{"formula": "Sr2Cu2FeAlO7", "sg": "Ima2, #46", "xc": "r²SCAN+U", "energy above hull [meV/atom]": 85, "density [g/cm³]": 5.14}